We ran DFT-PBEsol on the (110) Ba₃Au surface [Cmcm] (t_film = 12.6 Å) and found that its calculated E_g is 0.00 eV.

When CaY2AlO [P4/mmm] is calculated with DFT-PBEsol, the density of states within about 0.4 eV of the Fermi energy is 0.428 states/eV per atom.

We ran DFT-HSE06 on Se incorporated on the F sublattice (Se(F)) in Cs₃SO₄F [P4̄3m] (substitution level 1/4) (remark: doubtful: differences from other cells or methods may come from unequal k-meshes, smearings or other settings) and found that its largest local spin magnetic moment μ_spin is 0.804 μB.

We ran PBE0 on F incorporated on the O sublattice (F(O)) (site 1 of 3) in RbScCr₂O₈ [C2/m] (substitution level 1/24) (remark: doubtful) and found that its calculated max. energy gap near E_F is 3.383 eV.

We ran MS1 on Nb incorporated on the Ti sublattice (Nb(Ti)) in δ′-dititanium nitride (12.5% Nb doping) and found that its density of states within about 0.4 eV of the Fermi energy is 0.497 states/eV per atom.

When the (110) rutile vanadium(IV) oxide surface (t_film = 6.4 Å) is calculated with PBEsol+DMFT, the max. long-lived d moment (PM state) is 0.728 μB, the maximum short-time (τ = 0) d-shell moment is 1.623 μB and the quasiparticle mass enhancement 1/Z is 2.430.

When the (110) Mg₂TiAu₃ surface [P4/mmm] (t_film = 4.5 Å) is calculated with DFT-PBEsol, the surface energy γ is 1.18 J/m^2.

When AuSn2Sb [R-3m] is calculated with PET-OMat-S (machine-learned potential), the lowest ω_opt(Γ) (< 0 if imaginary) is 76.61 1/cm.

When Hf incorporated on the Nb sublattice (Hf(Nb)) in Ca₂LaNbO₆ [R3] (substitution level 1/4) is calculated with vdW-DF, the net magnetic moment of the simulation cell (spin only) is 0.990 μB and the largest local spin magnetic moment μ_spin is 0.149 μB.

When Br incorporated on the Po sublattice (Br(Po)) in Ra₂CuPoO₆ [Fm3̄m] (substitution level 1/4) is calculated with DFT-PBEsol, the substitutional energy is 3.40 eV.

We ran DFT-r2SCAN on the (010) Y₃CoTe surface [P2₁/m] (t_film = 3.9 Å) and found that its density of states within about 0.2 eV of the Fermi energy is 0.866 states/eV per atom.

We ran r2SCAN+rVV10 on CsInBr₃ [Fm3̄m] and found that its enthalpy of formation is -1.60 eV atom⁻¹.

We ran DFT-PBEsol on MgZn3Si4N8 [C2] (remark: doubtful: it relaxed to a cell whose proportions differ from the given one's by over 8%) and found that its V/N is 10.3 Å³ per atom.

We ran DFT-HSE06 on the (112̄0) CdZn₃Se₂Te₂ surface [R3m] (t_film = 6.3 Å) and found that its avg. NN distance r_NN is 2.514 angstrom, its geometric slab thickness excluding atomic radii is 4.735 angstrom and its closest atom–atom distance is 2.393 angstrom.

We ran DFT (LDA) on a neutral S-on-Sn antisite (S(Sn)) in SnSTe [I4₁md] (24-atom host supercell, chemical potentials taken from the elemental phases) (remark: doubtful: it includes the strain energy of another functional's geometry) and found that its formation enthalpy is 1.34 eV.

When Al₃BN₂P₂ [P3m1] is calculated with HSE12s, the calculated E_g is 0.00 eV.